Computed values

| Formula | Symmetry | Functional | Lowest zone-center optical phonon frequency (negative if imaginary) [1/cm] |
|---|---|---|---|
| TiV5 | C2/m | GGA-PBEsol | 134.1 |